At the DD-RSH-CAM level, K2MnGeF6 (R-3) (+2% biaxial strain in the (0001) plane) shows a calculated bandgap energy of 6.7 eV.

At the PBEsol+DMFT level, Al2CoSr (P21/m) shows a largest persistent d-electron local moment in the paramagnet of 0.156 Bohr magnetons, a largest unscreened (instantaneous) d-shell local moment of 1.340 Bohr magnetons and an effective mass enhancement of 1.226.

According to r²SCAN, AuCeGe (P63mc) (-0.8% isotropic strain within the (11-20) plane) (remark: doubtful: the average over energy may be far from the value at the Fermi level itself, and can even change the other way) has a density of states within about 0.2 eV of the Fermi energy of 2.706 states/eV per atom.

According to GGA-PBEsol, U4ReOsAl6 (P-3m1) has a unit cell dimension a of 5.215 angstrom, a lattice parameter c of 8.982 angstrom, a mass density of 11.70 g/cm^3, a ⟨d_NN⟩ of 2.762 angstrom, a shortest Os–neighbor distance in the first coordination shell of 2.691 angstrom and a distance from osmium to the furthest atom in its first coordination sphere of 3.039 angstrom.

At the PET-OMat-S (machine-learned potential) level, K3NbSe2Te2 (Fmm2) shows a polycrystalline shear modulus in the Voigt-Reuss-Hill approximation of 6.85 GPa, a VRH Young's modulus of 17.46 GPa, a Hill-averaged Poisson ratio of 0.275, a polycrystalline longitudinal sound velocity of 2.538 km s⁻¹, a transverse wave speed c_T in a polycrystalline solid of 1.414 km s⁻¹ and a Debye temperature from elastic constants of 139.7 K.

According to GGA-PBEsol, AlAgSiTe4 (I-4) has an effective mass of electrons of 0.39 mₑ.

According to SevenNet-l3i5 (machine-learned potential), Ni2AgSn6 (C2/m) has a lowest zone-centre optic mode frequency (negative when imaginary) of 43.13 1/cm.

At the HSE06+BSE level, tetragonal LaVO4 (I41/amd) (+0.75% biaxial strain in the (001) plane) (remark: doubtful) shows a lowest direct exciton binding energy of 1.093 eV, a lowest optically allowed excitonic transition energy of 4.077 eV and a n(589 nm) with excitonic effects of 2.095.

At the r²SCAN level, Bi2Zr3YLa4Sb2 (C2) shows an average volume per atom of 30 Å^3/atom.

According to r²SCAN, ScBiSn2Se2S3 (Cm) (+3.6% isotropic strain within the (001) plane) has an effective mass of electrons of 0.23 mₑ.

According to rev-vdW-DF2, InB3N2P2 (Pmm2) has an average volume per atom of 14 Å^3/atom.

At the r²SCAN level, Co2GdGe2 (I4/mmm) (+3% shear deformation between [001] and [100]) (remark: doubtful) shows a net magnetization of 0.0 μB/atom.

At the EAM (force field) level, Pt4Mo (I4/mmm) shows an average volume per atom of 15 Å^3/atom.

At the HSE level, TaInCr2O6 (R3) (remark: doubtful: differences from other cells or methods may come from unequal k-meshes, smearings or other settings) shows a maximum spin magnetic moment on a single atom of 3.853 Bohr magnetons.

At the LDA level, Ni4SiGe3 (Pm) shows an average volume per atom of 13 Å^3/atom.

As measured, unstrained Sn2Bi2O7 (phase not stated) has an optical gap of 2.79 eV (powder, direct-transition Tauc plot, UV-vis diffuse reflectance). According to GGA-PBEsol, pyrochlore Sn2Bi2O7 (Fd-3m) (+2% [110] uniaxial strain) has a calculated bandgap energy of 2.6 eV.